Calculated properties

PBEsol on r2SCAN geometries predicts that lanthanum on the aluminum sublattice at the γ<sub>us</sub> configuration for (111) slip by 1/6[11-2] in aluminium (#225) (remark: not checked against measurements) has a segregation energy at the site closest to the fault plane (negative = bound) of -0.480 eV. RPBE on r2SCAN geometries gives Li replacing Ru at the I<sub>1</sub> fault, (0001) plane, in ruthenium metal (#194) (remark: not checked against measurements; the reference site may not be converged) a segregation energy at the site closest to the fault plane (negative = bound) of -0.204 eV and a segregation energy at the lowest-energy site near the fault (negative = bound) of -0.199 eV. r2SCAN meta-GGA gives Ca substituting for Ga at the (111) coherent twin boundary in gallium(III) antimonide (#216) (rotational twin, charge state -1) (remark: not checked against measurements) a dopant segregation energy at the site closest to the fault plane, taken from the side of the polar fault with the lower dopant energy, negative values meaning segregation is favored of -0.065 eV and a minimum segregation energy over sites near the planar fault, for the side of the polar fault on which the defect has the lower energy, negative if bound to the fault of -0.085 eV. r2SCAN+rVV10 on rescaled rev-vdW-DF2 geometries gives Hf in place of one Ni atom 0.3 Å below the Ni/Si-terminated NiSi(111) surface (axes b < a < c, Hf relaxes off the site) (remark: the same calculation in rev-vdW-DF2 missed its lab check on pure metals; reference state: metastable, as a structure with a displaced host atom lies lower) a segregation energy relative to the equivalent site 4.0 Å below the surface (negative if this site is favored) of -1.84 eV.